Simulation summary

## Fr₂NaSbCl₆ (space group R3̄m)
HSEsol results
theoretical energy gap: 3.97 eV

## CaSiN₂ (space group I4̄2d)
an optimally tuned hybrid results
theoretical energy gap: 5.97 eV
measured: CaSiN2 (orthorhombic, Pbca): optical gap 4.16 eV (powder, diffuse reflection spectrum)

## inverse trirutile Mn₂TeO₆ (space group P4₂/mnm)
PBE results
ρ: 5.65 g cm⁻³
formation energy ΔEcp relative to the most competing phases: 84 meV/atom
atomisation energy per atom: 4.59 eV per atom
measured: density 5.69 g/cm³ (trirutile, powder, 293 K, pycnometry)

## K₄WO₄Te (space group Pm)
r2SCAN+rVV10 results
average volume per atom: 24.6 A^3/atom